formula & symmetry & functional & result \\
\hline
YCo2SiSb & I4mm & mBEEF & magnetic moment 0.3 μB/atom \\
SnGeSeTe & R3m & DFT-r2SCAN & electron effective mass 0.23 m_e \\